{"formula": "zinc-blende BP", "sg": "F-43m", "case": "Fe on B's site, in the growth that favours it most, with chemical potentials relative to the elements of -0.23 eV for Fe and -0.3 eV for B", "xc": "r2SCAN with HSE06 band edges", "remark": "not checked against measurements", "E_form at the VBM (q = +1) [eV]": 2.20, "E_form at the VBM (q = 0) [eV]": 3.05, "E_form at the VBM (q = -1) [eV]": 4.82, "E_form at the VBM (q = -2) [eV]": 7.42, "defect formation energy with EF halfway between the VBM and CBM [eV]": 3.05}
{"formula": "zincblende gallium arsenide", "case": "palladium in an interstitial position, dopant-favourable growth limit, μ_Pd − μ_Pd(elemental) = -0.62 eV", "xc": "r2SCAN with HSE06 band edges", "remark": "a lower state may be missing; the defect may not keep this charge in a larger cell; not checked against measurements", "E_form at the VBM (q = +3) [eV]": 2.69, "E_form at the VBM (q = +2) [eV]": 2.08, "E_form at the VBM (q = +1) [eV]": 1.97}
{"formula": "rhombohedral yttrium oxyfluoride", "case": "nitrogen in an interstitial position, dopant-favourable growth limit, μ_N − μ_N(elemental) = -1.03 eV", "xc": "r2SCAN with HSE06 band edges", "remark": "a lower state may be missing; not checked against measurements", "E_form at the VBM (q = +2) [eV]": 1.08, "E_form at the VBM (q = +1) [eV]": 3.04, "E_form at the VBM (q = 0) [eV]": 5.88, "E_form at the VBM (q = -1) [eV]": 8.59, "E_form at the VBM (q = -2) [eV]": 12.93, "defect formation energy with EF halfway between the VBM and CBM [eV]": 5.27}
{"formula": "w-indium nitride", "case": "carbon atom occupying a nitrogen lattice site, Δμ_C = 0 eV, Δμ_N = -0.2 eV, relative to the elemental phases", "xc": "r2SCAN with HSE06 band edges", "remark": "an unsure finite-size correction; the defect may not keep this charge in a larger cell; not checked against measurements", "E_form at the VBM (q = +1) [eV]": 3.26}
{"formula": "zincblende indium phosphide", "sg": "F4̄3m", "case": "bismuth atom occupying an indium lattice site, dopant-favourable growth limit, (Δμ_Bi, Δμ_In) = (0, -0.71) eV with respect to the elements", "xc": "r2SCAN+rVV10 with HSE06 band edges", "remark": "not checked against measurements", "E_form at the VBM (q = +2) [eV]": 0.46, "E_form at the VBM (q = +1) [eV]": 0.65, "E_form at the VBM (q = 0) [eV]": 1.41, "defect formation energy with EF halfway between the VBM and CBM [eV]": 1.35}
{"formula": "4H-silicon carbide", "case": "strontium atom occupying a carbon lattice site, substitutional 2a site bonded to 4 Si, mean bond length at the site 1.89 Å, chemical-potential limit that minimises the formation energy, μ_Sr − μ_Sr(elemental) = -0.88 eV, μ_C − μ_C(elemental) = -0.41 eV", "xc": "r2SCAN with HSE06 band edges", "remark": "not converged with the cell's size; an unsure finite-size correction; not checked against measurements", "E_form at the VBM (q = +6) [eV]": 6.17, "E_form at the VBM (q = +4) [eV]": 5.92, "E_form at the VBM (q = +3) [eV]": 6.53, "defect formation energy with EF halfway between the VBM and CBM [eV]": 11.23}
{"formula": "silicon carbodiimide nitride", "sg": "Aea2", "case": "germanium atom occupying a carbon lattice site, Δμ_Ge = -0.37 eV, Δμ_C = 0 eV, relative to the elemental phases", "xc": "r2SCAN with HSE06 band edges", "remark": "the host itself is unstable; the chemical potentials are unsure; not converged with the cell's size; not checked against measurements", "E_form at the VBM (q = 0) [eV]": 3.64, "E_form at the VBM (q = -1) [eV]": 6.43, "E_form at the VBM (q = -2) [eV]": 10.44, "defect formation energy with EF halfway between the VBM and CBM [eV]": 3.54}
{"formula": "cubic scandium oxide", "sg": "Ia3̄", "case": "boron atom occupying an oxygen lattice site, dopant-favourable growth limit, (Δμ_B, Δμ_O) = (-1.35, -6.43) eV with respect to the elements", "xc": "r2SCAN with HSE06 band edges", "remark": "an unsure finite-size correction; not checked against measurements", "E_form at the VBM (q = +5) [eV]": -13.08, "E_form at the VBM (q = +4) [eV]": -10.27}